* MgBe2P2 (space group P-4m2): r²SCAN E_form -0.5 eV/atom
* W2N3 (space group P6322): r²SCAN E_form -0.6 eV/atom
* rhombohedral InTi4N5 (space group #166): r²SCAN mean atomic volume 10 Å³ per atom
* Ta6Co7 (space group R-3m): r²SCAN calculated band gap 0.0 eV
* trigonal Ca3Zn2S5 (space group #156): r²SCAN mean atomic volume 22 Å³ per atom
* monoclinic PSe2 (space group #4): r²SCAN+rVV10 rigidity modulus 9 GPa, E-modulus 23 GPa
* rhombohedral Co5Pt (space group #155): r²SCAN mass density 11.68 g/cm3, formation energy with respect to competing phases 49 meV atom⁻¹, cohesion energy 4.91 eV/atom, density of states at the Fermi energy 0.68 per eV per atom
* monoclinic MnSc2HfSe6 (space group #13): r²SCAN+rVV10 site magnetic moment (max.) 4.34 μB, net magnetization 0.00 T, magnetic energy difference ΔE = E_other − E_FM (lowest-energy other order) -13 meV per magnetic atom